Simulation summary

| Compound | Case | Functional | Remark | Initial-state C 1s binding-energy shift from the perfect crystal (mean over 2 atoms 2.0 Å from the defect's centre, the lower in value of 2 sorts there) [eV] | Initial-state C 1s binding-energy shift from the perfect crystal (one atom 2.0 Å from the defect's centre, the higher in value of 2 sorts there) [eV] | Initial-state Si 2p binding-energy shift from the perfect crystal (mean over 2 atoms 2.4 Å from the defect's centre) [eV] | Initial-state Si 2p binding-energy shift from the perfect crystal (mean over 2 atoms 2.7 Å from the defect's centre) [eV] | Initial-state C 1s binding-energy shift from the perfect crystal (one atom 2.9 Å from the defect's centre, the lower in value of 2 sorts there) [eV] | Initial-state C 1s binding-energy shift from the perfect crystal (mean over 2 atoms 2.9 Å from the defect's centre, the higher in value of 2 sorts there) [eV] |
|---|---|---|---|---|---|---|---|---|---|
| 4H-SiC | F–Ti complex (Fᵢ–Ti_Si), 4H phase, q = -1, Si lattice site with 4 Si–C distances of 1.89–1.90 Å | DFT-r2SCAN | such values missed their lab check | -1.05 | -0.78 | -0.21 | -0.33 | -0.77 | -0.52 |